Simulation summary

DD-PBE0 on HSE06 geometries run on 4H-carborundum [P63mc], Ga_Si-Sc_Si pair, 4H polytype, charge -1, spin 1/2, on the hexagonal site of Si and the quasi-cubic site of Si, about Cs symmetry, nucleus: Sc with 4 C at 2.10 to 2.17 Å, part of the defect, 2.12 Å from the atom with the most spin (remark: not checked against measurements) finished: nuclear quadrupole coupling constant of ⁴⁵Sc = 10.8 MHz
r2SCAN on HSE06 geometries run on ferroelectric orthorhombic hafnium dioxide, Sc_Hf-V_O pair, charge +2, spin 1/2, on the O site with 3 Hf at a mean 2.10 Å, about C1 symmetry, nucleus: Sc with 6 O at 2.05 to 2.26 Å, part of the defect, 2.26 Å from the atom with the most spin (remark: not checked against measurements; the electron may be partly the host's own; the sign means little, as η is near 1) finished: nuclear quadrupole coupling constant of ⁴⁵Sc = -32.9 MHz
PBEsol on HSE06 geometries run on ordered Hf0.5Zr0.5O2 [Pc], Sc_Hf-H_i pair, polar orthorhombic phase, Hf and Zr in alternate (001) planes, charge +1, spin 1/2, about C1 symmetry, nucleus: Sc with 7 O at 2.05 to 2.32 Å and 1 H at 2.28 Å, part of the defect, 2.15 Å from the atom with the most spin (remark: not checked against measurements) finished: nuclear quadrupole coupling constant of ⁴⁵Sc = -16.4 MHz
PBEsol on HSE06 geometries run on monoclinic ZrO2 [P21/c], Nb on Zr's site next to Sc on Zr's site, charge +1, spin 1/2, about C1 symmetry, nucleus: Sc with 7 O at 2.12 to 2.31 Å, part of the defect, 2.2 Å from the atom with the most spin (remark: not checked against measurements; a lower, rearranged state exists) finished: nuclear quadrupole coupling constant of ⁴⁵Sc = 13.0 MHz